Computed values

| Crystal | Symmetry | Functional | Lowest Γ-point phonon frequency excluding acoustic modes (imaginary reported as negative) [cm⁻¹] |
|---|---|---|---|
| HfPd2Ti3 | P4mm | SevenNet-l3i5 (machine-learned potential) | 68.14 |
| Ga2Mg2S2Se3 | P-3m1 | rVV10 | 33.12 |
| SSb2W | C2/m | MACE-MPA-0 (machine-learned potential) | 32.61 |
| Co2Ga2Ge | P-3m1 | GGA-PBEsol | 143.3 |
| TaVW4 | P4/mmm | MACE-MPA-0 (machine-learned potential) | 75.89 |
| Ca3N3Ta | Cmcm | PET-MAD-S 1.6 (machine-learned potential) | 61.58 |
| Co2Fe6N | I4/mmm | MACE-MPA-0 (machine-learned potential) | 100.9 |
| AgFe2Pd8 | C2/m | MACE-MPA-0 (machine-learned potential) | 85.36 |